First-principles data

As1 P1 Ru2 Ti2 (#174) by r²SCAN+rVV10 -> DOS near E_F (about ±0.4 eV) 0.583 states/eV per atom